First-principles data

rhombohedral Au2In3Sb in #160 / PET-OMat-S (machine-learned potential) / compression modulus 53 GPa
Al2YLuO6 in Pm / MACE-MPA-0 (machine-learned potential) / compression modulus 171 GPa
hexagonal WCr3N4 in #187 / MACE-MPA-0 (machine-learned potential) / compression modulus 280 GPa
antiperovskite La3InO / MACE-MPA-0 (machine-learned potential) / compression modulus 69 GPa